Calculated properties

At the r²SCAN level, an O atom (bonded to 2 In and 1 Zn; 3.51 Å from the defect) at an O vacancy holding one H (charge +1; as H on metal; the missing O was bonded to 1 In, 1 Ga and 1 Zn; nearest metals Ga at 1.5 Å, Zn at 2.4 Å, In at 3.3 Å, Zn at 3.4 Å and Zn at 3.4 Å) in low-density a-InGaZnO4 (ρ = 5.24 g/cm³) (remark: such values missed their lab check; a learned potential made the glass) shows a quadrupole coupling C_Q of ¹⁷O of 3.69 MHz and a field-gradient asymmetry η of 0.60. According to r²SCAN, an O atom (bonded to 2 In and 2 Ga at 1.92 to 2.19 Å) in amorphous mixed oxide of indium, gallium and zinc in the atomic proportions 2:1:1 (defect-free, quenched sample 2) (remark: such values missed their lab check; a learned potential made the glass) has a quadrupole coupling C_Q of ¹⁷O of -2.52 MHz and a field-gradient asymmetry η of 0.58. According to HSE06 on r²SCAN geometries, an O atom (bonded to 4 In; 3.04 Å from the defect) at an O vacancy holding two H (charge +2; as one H on metal and a hydroxyl; the missing O was bonded to 3 In; nearest metals In at 2.1 Å, In at 2.1 Å, In at 2.3 Å, In at 3.4 Å and In at 3.6 Å) in amorphous In-Zn-O with In:Zn = 5:1 (remark: such values missed their lab check; a learned potential made the glass; includes a lasting rearrangement of the glass) has a quadrupole coupling C_Q of ¹⁷O of -1.54 MHz. At the HSE06 on r²SCAN geometries level, an O atom (bonded to 3 In and 1 Ga; to 2 In and 1 Ga without the defect; 2.83 Å from the defect) at an O vacancy holding one H (charge +1; as H on metal; the missing O was bonded to 3 In and 1 Ga; nearest metals In at 2.1 Å, Ga at 2.1 Å, In at 2.4 Å, In at 2.6 Å and In at 3.3 Å) in amorphous In-Ga-O with In:Ga = 2:1 (remark: such values missed their lab check; a learned potential made the glass) shows a quadrupole coupling C_Q of ¹⁷O of 4.63 MHz.